Calculated properties

PBE0-D3(BJ) predicts that the gas-phase reaction Ru(acac)2(CO)2 + NH3 → Ru(NH2)(acac)(CO)2 + Hacac (acac: acetylacetonato) has an imaginary frequency of the transition state (absolute value) of 299 cm⁻¹, a transition-state N-H bond length (bond being broken) of 1.651 Å, a transition-state Ru-O bond length (bond being broken) of 2.228 Å, a TS O-H bond distance (bond being made) of 1.051 Å and a TS Ru-N bond distance (bond being made) of 2.032 Å.